{"formula": "CdPt2Rb2", "sg": "R-3m", "xc": "r²SCAN+rVV10", "density of states at the Fermi level with spin-orbit coupling [per eV per atom]": 0.56}
{"formula": "PdZnCsF6", "sg": "Imma", "xc": "HSE06", "calculated bandgap [eV]": 2.65}